With HSE06 on r2SCAN geometries, we obtain for a Ga atom (bonded to 4 O; 2.34 Å from the defect) at two interstitial H from a split H2 (charge 0; as one H on metal and a hydroxyl; the metals nearest to either H are Zn at 1.7 Å, Zn at 1.8 Å, Ga at 2.3 Å, Zn at 2.5 Å and In at 2.7 Å) in amorphous indium gallium zinc oxide with an atomic ratio of In:Ga:Zn = 1:3:6 (remark: such values missed their lab check; a learned potential made the glass) a quadrupole coupling C_Q of ⁷¹Ga of -21.4 MHz. Calculations on a Ga atom (bonded to 4 O; 2.89 Å from the defect) at interstitial H (charge +1; as a hydroxyl; nearest metals Zn at 2.3 Å, Ga at 2.6 Å, In at 2.6 Å, In at 2.7 Å and Ga at 2.9 Å) in amorphous indium gallium zinc oxide with an atomic ratio of In:Ga:Zn = 2:3:1 with r²SCAN (remark: such values missed their lab check; a learned potential made the glass; the sign means little, as η is near 1) yield a quadrupole coupling C_Q of ⁷¹Ga of 17.9 MHz and a field-gradient asymmetry η of 0.91. Calculations on a Ga atom (with a share of the trapped electrons; neighbours O at 1.85, 1.90 and 1.93 Å; nearest metal Ga at 2.48 Å; 1.8 Å from the defect) at an O vacancy (charge 0; the missing O was bonded to 1 In and 2 Ga; nearest metals Ga at 1.5 Å, Ga at 1.8 Å, In at 2.9 Å, In at 2.9 Å and Zn at 3.2 Å) in amorphous indium gallium zinc oxide with an atomic ratio of In:Ga:Zn = 1:2:1 with LAK on r2SCAN geometries (remark: such values missed their lab check; a learned potential made the glass) yield a quadrupole coupling C_Q of ⁷¹Ga of -16.7 MHz and a field-gradient asymmetry η of 0.76. With r²SCAN, we obtain for a Ga atom (bonded to 4 O at 1.82 to 1.89 Å) (the highest in coupling of 4 such) in a-InGaO (In:Ga = 1:5) (defect-free, quenched sample 4) (remark: such values missed their lab check; a learned potential made the glass) a quadrupole coupling C_Q of ⁷¹Ga of 16.9 MHz and a field-gradient asymmetry η of 0.71.